Crystal & Symmetry & Method & Result \\
\hline
Sr$_2$VO$_3$(PO$_4$) & Cm, No. 8 & HSE06 hybrid DFT & theoretical smallest valence-to-conduction band separation at the same k-point 5.06 eV; theoretical E$_g$^SOC 4.99 eV \\
Li$_2$TlLaO$_4$ & I-42m, No. 121 & HSE06 hybrid DFT & theoretical smallest valence-to-conduction band separation at the same k-point 3.43 eV; theoretical E$_g$^SOC 3.18 eV; theoretical direct band gap with SOC 3.39 eV \\
(NH$_4$)$_2$PO$_2$NH$_2$S & P-1, No. 2 & HSE06 hybrid DFT & theoretical smallest valence-to-conduction band separation at the same k-point 5.42 eV; theoretical E$_g$^SOC 5.35 eV \\
ZnNiF4 & P-1 & HSE06 hybrid DFT & theoretical smallest valence-to-conduction band separation at the same k-point 5.45 eV \\
Cs$_3$RbAu$_2$H$_6$ & P-3m1, No. 164 & HSE06 hybrid DFT & theoretical smallest valence-to-conduction band separation at the same k-point 3.26 eV; theoretical E$_g$^SOC 2.81 eV; theoretical direct band gap with SOC 3.23 eV \\
Pb$_2$MnInBr$_8$ & P2/m, No. 10 & HSE06 hybrid DFT & theoretical smallest valence-to-conduction band separation at the same k-point 0.82 eV \\
2H-NbS$_2$ & P6$_3$/mmc, No. 194 & HSE06 hybrid DFT & theoretical smallest valence-to-conduction band separation at the same k-point 0.63 eV \\
Li$_6$HfTi$_2$N$_6$ & P-3, No. 147 & r2SCAN meta-GGA & theoretical smallest valence-to-conduction band separation at the same k-point 2.52 eV; theoretical E$_g$^SOC 1.85 eV \\